Calculated properties

SevenNet-0 (machine-learned potential) gives NbRu₂Al (space group P4/mmm, tetragonal) (remark: without LO-TO splitting) a highest Γ-point phonon frequency of 257 cm⁻¹.